BaSiF6 (space group Fm-3m, cubic) by MGGAC -> electron effective mass 0.65 m_e
B7N4P3 (space group I-4m2), +3% uniaxial strain along [100], other dimensions held by r2SCAN -> electron effective mass 0.36 m_e
C8H10P2 (space group P21/c, monoclinic), under an applied pressure of 1 GPa by r2SCAN+D3(BJ) (remark: doubtful) -> electron effective mass 1.62 m_e
C3H3IO2 (space group Cmce, orthorhombic) by r2SCAN+D3(BJ) -> electron effective mass 1.95 m_e
C5H12N2S (space group P21/c, monoclinic), under an applied pressure of 1 GPa by r2SCAN+D4 (remark: doubtful) -> electron effective mass 3.28 m_e
ReLi3O4 (space group Imm2, orthorhombic) by TASK (remark: doubtful) -> electron effective mass 2.26 m_e
LiLa2CuO2S2 (space group P-4m2) by vdW-DF-C09 (remark: doubtful) -> electron effective mass 0.51 m_e
C6H4BBrO2 (space group C2/c, monoclinic) by HSE06+D3 -> electron effective mass 1.57 m_e
SbSeI (space group P63mc, hexagonal) by MS1 -> electron effective mass 5.86 m_e
CuCd2ScTe4 (space group I-42m) by GAM (remark: doubtful) -> electron effective mass 0.29 m_e
ilmenite-type ZnSiO3 (space group R-3, rhombohedral), under uniaxial strain of +2.4% in the [0001] direction by r2SCAN -> electron effective mass 0.36 m_e
CuLi4Br5 (space group R3m, rhombohedral), under uniaxial strain of +2% in the [11-20] direction, other dimensions fixed by PBEsol -> electron effective mass 0.34 m_e
Al3GaP3As (space group R3m, rhombohedral) by HISS+SOC -> electron effective mass 0.31 m_e
ScGe3O6H3 (space group R3m, rhombohedral) by TPSS -> electron effective mass 0.86 m_e
O (space group C2/m, monoclinic), under an applied pressure of 6 GPa by TASK -> electron effective mass 1.27 m_e
C8H9NOS (space group P-1) by SCAN+rVV10 (remark: doubtful) -> electron effective mass 3.98 m_e
VAg2PO6 (space group C2/m, monoclinic), -1% (100) biaxial strain by r2SCAN (remark: doubtful) -> electron effective mass 3.86 m_e
9R-BaGeO3 by PBEsol -> electron effective mass 0.33 m_e
InSbS2 (space group R3m, rhombohedral), +1.5% (0001) biaxial strain by LDA (remark: doubtful) -> electron effective mass 0.27 m_e
CaGeSe2 (space group Fd-3m, cubic) by mBJ -> electron effective mass 0.35 m_e
C4H5BrClN3 (space group P-1, triclinic) by HSE06+D3 -> electron effective mass 3.52 m_e
PbGa2BaO6 (space group R-3, rhombohedral) by N12 -> electron effective mass 0.43 m_e
zircon VGdO4 by r2SCAN -> electron effective mass 1.09 m_e
Al2GaYN4 (space group C2/m, monoclinic), lattice fixed to that of InGaAl2N4 by r2SCAN -> electron effective mass 0.46 m_e